Simulation summary

When a Ru monomer on Pt(100) is calculated with r²SCAN+rVV10, the distance to the nearest Pt atom (at its lowest site) is 2.53 Å, the height above the clean surface's outermost atom (at its lowest site) is 1.55 Å, the Bader charge (at its lowest site) is 0.53 e and the magnitude of its Hirshfeld spin moment (at its lowest site) is 2.72 μB.